Calculated properties

formula; system; theory; remark; forward activation barrier from the adsorbed reactant [eV]
reaction Hf(CH3)(NH3)Cp2* → Hf(CH3)(NH2)Cp2* + H* on Hf/N-terminated HfN(100); -; RPBE//rev-vdW-DF2; -; 0.11
*Co(CO)3 decomposition to *Co(CO)2 + *CO over the Si-terminated (111) facet of CoSi2 already covered by 2.7 Co adatoms per nm²; 1.12 nm² cell; optB88-vdW//rev-vdW-DF2; the same calculation in rev-vdW-DF2 missed its lab check on clean surfaces' barriers; 0.10